Relaxed structures from a DFT study of GaMe3 adsorbed on bare tetragonal W2N(001), of the β-Mo2N type

They can include metastable forms and reference structures, such as a clean host or a free molecule. Learned potentials proposed many of the starting structures, and made any amorphous part.

A slab (C3GaH9N32W64), relaxed in vdW-DF2 with the first 48 atoms held:
109
Lattice="12.4571 0 0 0 12.4571 0 0 0 27.7911" pbc="T T F"
W 3.115 0 5.146
W 9.343 0 5.146
W 0 3.115 5.146
W 6.228 3.115 5.146
W 3.115 6.228 5.146
W 9.343 6.228 5.146
W 0 9.343 5.146
W 6.228 9.343 5.146
N 4.671 1.557 5.294
N 10.9 1.557 5.294
N 1.557 4.671 5.294
N 7.786 4.671 5.294
N 4.671 7.786 5.294
N 10.9 7.786 5.294
N 1.557 10.9 5.294
N 7.786 10.9 5.294
W 0 0 5.441
W 6.228 0 5.441
W 3.115 3.115 5.441
W 9.343 3.115 5.441
W 0 6.228 5.441
W 6.228 6.228 5.441
W 3.115 9.343 5.441
W 9.343 9.343 5.441
W 1.557 1.557 7.164
W 7.786 1.557 7.164
W 4.671 4.671 7.164
W 10.9 4.671 7.164
W 1.557 7.786 7.164
W 7.786 7.786 7.164
W 4.671 10.9 7.164
W 10.9 10.9 7.164
N 3.115 0 7.311
N 9.343 0 7.311
N 0 3.115 7.311
N 6.228 3.115 7.311
N 3.115 6.228 7.311
N 9.343 6.228 7.311
N 0 9.343 7.311
N 6.228 9.343 7.311
W 4.671 1.557 7.458
W 10.9 1.557 7.458
W 1.557 4.671 7.458
W 7.786 4.671 7.458
W 4.671 7.786 7.458
W 10.9 7.786 7.458
W 1.557 10.9 7.458
W 7.786 10.9 7.458
W 0.013 6.231 9.226
N 1.546 7.772 9.321
W 12.445 12.437 9.272
N 1.552 1.533 9.366
N 7.792 1.566 9.354
W 3.136 3.1 9.402
W 9.354 3.135 9.441
N 4.661 4.68 9.356
N 10.92 4.687 9.387
W 6.22 6.23 9.373
N 7.786 7.785 9.352
W 3.108 9.31 9.433
W 9.343 9.365 9.412
N 4.688 10.888 9.356
N 10.911 10.903 9.361
W 6.245 12.454 9.358
W 3.134 0 9.653
W 0.014 3.14 9.652
W 6.237 3.13 9.663
W 9.313 6.205 9.691
W 3.129 6.31 9.701
W 0.043 9.331 9.705
W 6.219 9.332 9.67
W 9.308 12.422 9.665
W 4.721 1.489 11.317
W 1.393 4.698 11.343
W 7.69 4.73 11.322
W 4.738 7.75 11.345
W 10.957 7.722 11.264
W 1.514 10.989 11.31
W 7.745 10.959 11.33
W 11.045 1.529 11.368
W 7.809 1.566 11.424
W 4.615 4.638 11.425
N 12.442 6.261 11.424
W 7.853 7.839 11.424
W 10.775 10.771 11.44
W 4.614 10.899 11.425
W 1.664 1.74 11.46
N 0.016 12.421 11.458
W 10.76 4.469 11.601
W 1.694 7.938 11.578
N 3.216 3.127 11.701
N 9.209 3.061 11.721
N 6.219 6.25 11.67
N 3.185 9.399 11.748
N 6.23 12.436 11.665
N 9.305 9.312 11.764
Ga 0.067 3.038 13.296
C 10.325 5.141 13.719
H 9.45 5.801 13.727
C 1.557 7.815 13.785
H 0.733 7.161 14.091
H 11.154 5.705 14.159
H 2.475 7.413 14.227
H 1.382 8.799 14.235
H 10.094 4.313 14.395
C 0.214 3.155 15.321
H 0.399 4.188 15.622
H 1.041 2.526 15.651
H 11.745 2.806 15.78
